Computed values

Au1 Ba1 Ge1 Zn2 in I4mm, #107 / r2SCAN / v_F,rms: 0.78 ×10⁶ m/s / logarithmic average phonon frequency ω_log: 8.8 meV / Allen–Dynes root-mean-square phonon frequency ω_2: 11 meV / product λ⟨ω²⟩ of electron-phonon coupling strength and mean-square phonon energy: 59 meV² / phonon energy at 50% of the integrated e-ph coupling strength λ: 8.4 meV / energy of the highest-frequency phonon mode: 23 meV
Au3 Sb4 Tb3 in I-43d, #220 / r2SCAN / F_vib(50 K): 18 meV atom⁻¹ / F_vib(100 K): 10 meV atom⁻¹ / F_vib(200 K): -19 meV atom⁻¹ / F_vib(298 K): -60 meV atom⁻¹ / F_vib(600 K): -231 meV atom⁻¹ / F_vib(1000 K): -517 meV atom⁻¹
C3 N1 Ta4 in Pm-3m, #221 / r2SCAN (remark: has imaginary modes) / most imaginary phonon frequency: -57 cm^-1 / highest phonon frequency ω_max: 671 cm^-1
Ag1 P3 Se6 in C2, #5 / r2SCAN + SOC (remark: The undoped crystal's own electrons and holes change the coefficient by 10 μV/K or more up to 10¹⁸ per cm³ at 900 K, and the second set's often at heavier doping and lower temperature too. Those values hang on the gap, and on giving electrons and holes the same relaxation time. r2SCAN usually makes a gap too narrow. HSE06 gives these bands a gap of 1.38 eV) / thermopower S (undoped, best-conducting direction, 600 K): 110 uV/K / thermopower S (undoped, best-conducting direction, 900 K): 33 uV/K / undoped Seebeck coefficient along the second-best conducting direction at 600 K: -126 uV/K / undoped Seebeck coefficient along the second-best conducting direction at 900 K: -27 uV/K / Seebeck coeff. (intrinsic, 3rd most conductive direction, 600 K): -82 uV/K / Seebeck coeff. (intrinsic, 3rd most conductive direction, 900 K): -72 uV/K
Na1 O6 Ru1 Sr3 in R-3c, #167, at 300 K / r2SCAN / phonon frequency at which cumulative κ_lat reaches 50% of the total: 64 cm^-1 / phonon frequency at which cumulative κ_lat reaches 90% of the total: 168 cm^-1
C12H14CuN4O5 in C2, #5 / r2SCAN+rVV10 and HSE06 / strongest IR peak position: 3359 cm^-1 / maximum IR mode intensity: 3178 km/mol / ΣI_IR: 16119 km/mol / highest LO frequency of the IR-active modes: 3589 cm^-1
Cs2 F4 V1 in I4/mmm, #139 / r2SCAN+U / c_v at 298 K: 0.406 J/g·K
Ca10 O25 V6 in P-6, #174 / r2SCAN / largest linear electro-optic coefficient: 2.26 pm/V / (n³r)_max: 14.0 pm/V / max. EO figure of merit n³r/ε_r (ε_r parallel to the field): 1.22 pm/V